DFT results

Mn2CoPt5 (Pbam) was studied in r²SCAN, where its partial DOS of Mn 3d states at E_F per eV and Mn atom equals 0.27, its partial DOS of Co 3d states at E_F per eV and Co atom equals 0.36 and its partial DOS of Pt 5d states at E_F per eV and Pt atom equals 0.41. LaAs3 (C2/m) was studied in r²SCAN, where its partial DOS of La 5d states at E_F per eV and La atom equals 0.36, its partial DOS of La 4f states at E_F per eV and La atom equals 0.090, its partial DOS of As 4s states at E_F per eV and As atom equals 0.032 and its partial DOS of As 4p states at E_F per eV and As atom equals 0.22. Within r²SCAN, Y8SiSe3S4 (R-3m) is found to have a partial DOS of Y 4d states at E_F per eV and Y atom of 0.64, a partial DOS of Si 3p states at E_F per eV and Si atom of 0.12, a partial DOS of Se 4p states at E_F per eV and Se atom of 0.080 and a partial DOS of S 3p states at E_F per eV and S atom of 0.059. Within r²SCAN, Zn2Ga5Al2 (Ima2) is found to have a partial DOS of Zn 3d states at E_F per eV and Zn atom of 0.011, a partial DOS of Ga 4s states at E_F per eV and Ga atom of 0.084, a partial DOS of Ga 4p states at E_F per eV and Ga atom of 0.30 and a partial DOS of Al 3p states at E_F per eV and Al atom of 0.23. Within r²SCAN, Sc3Ni8Rh (R3m) is found to have a partial DOS of Sc 3d states at E_F per eV and Sc atom of 0.48, a partial DOS of Ni 3d states at E_F per eV and Ni atom of 0.74 and a partial DOS of Rh 4d states at E_F per eV and Rh atom of 1.03. Ti6FeNi5 (P2/m) was studied in r²SCAN, where its partial DOS of Ti 3d states at E_F per eV and Ti atom equals 1.04, its partial DOS of Fe 3d states at E_F per eV and Fe atom equals 0.56 and its partial DOS of Ni 3d states at E_F per eV and Ni atom equals 0.57. Within r²SCAN, NaCoNbS3 (P21/m) is found to have a partial DOS of Co 3d states at E_F per eV and Co atom of 0.34, a partial DOS of Nb 4d states at E_F per eV and Nb atom of 0.35 and a partial DOS of S 3p states at E_F per eV and S atom of 0.031. Y7Fe4C9 (C2/m) was studied in r²SCAN, where its partial DOS of Y 4d states at E_F per eV and Y atom equals 0.18, its partial DOS of Fe 3d states at E_F per eV and Fe atom equals 0.22 and its partial DOS of C 2p states at E_F per eV and C atom equals 0.064. Within r²SCAN+U, Cu2V3W(PO4)6 (P1) is found to have a partial DOS of Cu 3d states at E_F per eV and Cu atom of 2.12, a partial DOS of V 3d states at E_F per eV and V atom of 1.03, a partial DOS of W 5d states at E_F per eV and W atom of 0.43, a partial DOS of P 3p states at E_F per eV and P atom of 0.014 and a partial DOS of O 2p states at E_F per eV and O atom of 0.096. Fe4Rh3 (I4/mmm) was studied in r²SCAN, where its partial DOS of Fe 3d states at E_F per eV and Fe atom equals 0.43 and its partial DOS of Rh 4d states at E_F per eV and Rh atom equals 0.48. Within r²SCAN, LaPdAs (P63/mmc) is found to have a partial DOS of La 5d states at E_F per eV and La atom of 0.22, a partial DOS of La 4f states at E_F per eV and La atom of 0.016, a partial DOS of Pd 4d states at E_F per eV and Pd atom of 0.021, a partial DOS of As 4s states at E_F per eV and As atom of 0.001 and a partial DOS of As 4p states at E_F per eV and As atom of 0.038. Sc6P2Te3S (C2/m) was studied in r²SCAN, where its partial DOS of Sc 3d states at E_F per eV and Sc atom equals 0.82, its partial DOS of P 3p states at E_F per eV and P atom equals 0.057, its partial DOS of Te 5s states at E_F per eV and Te atom equals 0.006, its partial DOS of Te 5p states at E_F per eV and Te atom equals 0.087 and its partial DOS of S 3p states at E_F per eV and S atom equals 0.034. Sc2Au2Al (P4/mbm) was studied in r²SCAN, where its partial DOS of Sc 3d states at E_F per eV and Sc atom equals 0.90, its partial DOS of Au 5d states at E_F per eV and Au atom equals 0.074 and its partial DOS of Al 3p states at E_F per eV and Al atom equals 0.42. Within r²SCAN, CaPtAs (P-6m2) is found to have a partial DOS of Ca 3d states at E_F per eV and Ca atom of 0.25, a partial DOS of Pt 5d states at E_F per eV and Pt atom of 0.50, a partial DOS of As 4s states at E_F per eV and As atom of 0.028 and a partial DOS of As 4p states at E_F per eV and As atom of 0.69. Within r²SCAN, Ti2RuPt (Cmcm) is found to have a partial DOS of Ti 3d states at E_F per eV and Ti atom of 0.88, a partial DOS of Ru 4d states at E_F per eV and Ru atom of 0.32 and a partial DOS of Pt 5d states at E_F per eV and Pt atom of 0.24. Within r²SCAN, Li4AgAl (Immm) is found to have a partial DOS of Ag 4d states at E_F per eV and Ag atom of 0.036 and a partial DOS of Al 3p states at E_F per eV and Al atom of 0.69.